Calculated properties

compound  space group  theory  remark  migration energy Em for 3D diffusion of H_i [eV]
ramsayite (Na2Ti2Si2O9)  -  r2SCAN (on a learned potential's structures, which DFT didn't relax again where its forces were small, with any size correction from that potential's own relaxations)  -  0.945
Mg4Mo2O9  C2/c, #15  r2SCAN+U (on a learned potential's structures, which DFT didn't relax again where its forces were small, with any size correction from that potential's own relaxations)  here with no correction for the supercell's size  0.735
KMoO(PO4)Cl  P4/nmm, #129  r2SCAN+U (on a learned potential's structures, which DFT didn't relax again where its forces were small, with any size correction from that potential's own relaxations)  here with no correction for the supercell's size  0.802
La2FeGaO6  P21/c, #14  r2SCAN+U (on a learned potential's structures, which DFT didn't relax again where its forces were small, with any size correction from that potential's own relaxations)  -  0.475
Y3InO6  R-3, #148  r2SCAN (on a learned potential's structures, which DFT didn't relax again where its forces were small, with any size correction from that potential's own relaxations)  -  0.863